{"formula": "CO on Al-terminated γ-TiAl(110)", "xc": "rev-vdW-DF2", "remark": "this method missed its lab check on binding energies", "adsorption Gibbs free energy ΔG_ads(T, p) at T = 200 °C and p = 10 Pa, harmonic approximation [eV]": -0.40, "adsorption Gibbs free energy ΔG_ads(T, p) at T = 300 °C and p = 10 Pa, harmonic approximation [eV]": -0.15, "adsorption Gibbs free energy ΔG_ads(T, p) at T = 400 °C and p = 10 Pa, harmonic approximation [eV]": 0.09}
{"formula": "Ru(10-15) with adsorbed H2O", "xc": "rev-vdW-DF2", "remark": "this method missed its lab check on binding energies", "adsorption Gibbs free energy ΔG_ads(T, p) at T = 200 °C and p = 10 Pa, harmonic approximation [eV]": 0.22, "adsorption Gibbs free energy ΔG_ads(T, p) at T = 300 °C and p = 10 Pa, harmonic approximation [eV]": 0.43, "adsorption Gibbs free energy ΔG_ads(T, p) at T = 400 °C and p = 10 Pa, harmonic approximation [eV]": 0.64}
{"formula": "Rh(211) with adsorbed CH3CHCH2", "xc": "r²SCAN+rVV10//rev-vdW-DF2", "remark": "the same calculation in rev-vdW-DF2 missed its lab check on binding energies; the slab's lower magnetic state isn't used", "adsorption Gibbs free energy ΔG_ads(T, p) at T = 200 °C and p = 10 Pa, harmonic approximation [eV]": -0.69, "adsorption Gibbs free energy ΔG_ads(T, p) at T = 300 °C and p = 10 Pa, harmonic approximation [eV]": -0.43, "adsorption Gibbs free energy ΔG_ads(T, p) at T = 400 °C and p = 10 Pa, harmonic approximation [eV]": -0.17}
{"formula": "MoF6 on Si-terminated tetragonal MoSi2(112)", "xc": "rev-vdW-DF2", "remark": "this method missed its lab check on binding energies", "adsorption Gibbs free energy ΔG_ads(T, p) at T = 200 °C and p = 10 Pa, harmonic approximation [eV]": -1.36, "adsorption Gibbs free energy ΔG_ads(T, p) at T = 300 °C and p = 10 Pa, harmonic approximation [eV]": -1.14, "adsorption Gibbs free energy ΔG_ads(T, p) at T = 400 °C and p = 10 Pa, harmonic approximation [eV]": -0.92}
{"formula": "Mo(111) with adsorbed MoI3", "xc": "r²SCAN+rVV10//rev-vdW-DF2", "remark": "the same calculation in rev-vdW-DF2 missed its lab check on binding energies", "adsorption Gibbs free energy ΔG_ads(T, p) at T = 200 °C and p = 10 Pa, harmonic approximation [eV]": -7.33, "adsorption Gibbs free energy ΔG_ads(T, p) at T = 300 °C and p = 10 Pa, harmonic approximation [eV]": -7.03, "adsorption Gibbs free energy ΔG_ads(T, p) at T = 400 °C and p = 10 Pa, harmonic approximation [eV]": -6.74}
{"formula": "Si-terminated IrSi(011) slab (axes b < a < c) carrying adsorbed SiF3N(CH3)2", "xc": "rev-vdW-DF2", "remark": "this method missed its lab check on binding energies", "adsorption Gibbs free energy ΔG_ads(T, p) at T = 200 °C and p = 10 Pa, harmonic approximation [eV]": 0.45, "adsorption Gibbs free energy ΔG_ads(T, p) at T = 300 °C and p = 10 Pa, harmonic approximation [eV]": 0.74, "adsorption Gibbs free energy ΔG_ads(T, p) at T = 400 °C and p = 10 Pa, harmonic approximation [eV]": 1.02}
{"formula": "Al(dmap)Cl2 adsorbed on Al/Ni-terminated NiAl(110)", "case": "dmap: 1-dimethylamino-2-propoxide", "xc": "r²SCAN+rVV10//rev-vdW-DF2", "remark": "the same calculation in rev-vdW-DF2 missed its lab check on binding energies; an adsorbate has partly split", "adsorption Gibbs free energy ΔG_ads(T, p) at T = 200 °C and p = 10 Pa, harmonic approximation [eV]": -0.46, "adsorption Gibbs free energy ΔG_ads(T, p) at T = 300 °C and p = 10 Pa, harmonic approximation [eV]": -0.18, "adsorption Gibbs free energy ΔG_ads(T, p) at T = 400 °C and p = 10 Pa, harmonic approximation [eV]": 0.09}
{"formula": "AlH(CH3)2/CoAl(110) with mixed Al/Co termination", "xc": "rev-vdW-DF2", "remark": "this method missed its lab check on binding energies; some starts fell apart, so it may be short-lived", "adsorption Gibbs free energy ΔG_ads(T, p) at T = 200 °C and p = 10 Pa, harmonic approximation [eV]": -1.29, "adsorption Gibbs free energy ΔG_ads(T, p) at T = 300 °C and p = 10 Pa, harmonic approximation [eV]": -1.04, "adsorption Gibbs free energy ΔG_ads(T, p) at T = 400 °C and p = 10 Pa, harmonic approximation [eV]": -0.79}